Computed values

1. Zr3Au2Cd in P4/mmm: PET-OMat-S (machine-learned potential) energy of formation -0.38 eV per atom
2. TiNbGe2Si2 in F222: DFT (PBEsol) energy of formation -0.56 eV per atom
3. GaAl3N2As2 in P3m1: TM energy of formation -0.33 eV per atom
4. BeAg2PbSe4 in I-4: AM05 energy of formation -0.26 eV per atom
5. NbVRh₂Pt₂Zn₂ in C222: DFT (PBEsol) (remark: doubtful: it relaxed to a cell whose proportions differ from the given one's by over 8%) energy of formation -0.53 eV per atom
6. SrAg2Te2 in P-3m1: AM05 energy of formation -0.71 eV per atom
7. GaAlB₂Sb₄ in Cm: SCAN (remark: doubtful: it includes the strain energy of another functional's geometry) energy of formation 0.22 eV per atom
8. Re₂SSe₃ in P3̄m1: SOGGA11 (remark: doubtful: it includes the strain energy of another functional's geometry) energy of formation 0.00 eV per atom
9. Ta2W3Mo2 in R-3m: DFT (PBEsol) energy of formation -0.13 eV per atom
10. Sb₃GaN₂As₂ in Cmm2: DFT (PBEsol) energy of formation 0.37 eV per atom
11. In₅PAs₂Sb₂ in R3m: hybrid DFT (HSE06) (remark: doubtful: it includes the strain energy of another functional's geometry) energy of formation -0.26 eV per atom
12. YScZn₄ in C2/m: hybrid DFT (HSE06) energy of formation -0.24 eV per atom
13. AsSCl in P63mc: DFT (LDA) energy of formation -0.51 eV per atom
14. TiSiTaC₃ in Imm2: DFT (PBEsol) energy of formation -0.24 eV per atom
15. KRbAl₂Si₂ in P4mm: DFT (LDA) energy of formation -0.13 eV per atom
16. CaMgF4 in I41/a: RPA@r2SCAN energy of formation -3.95 eV per atom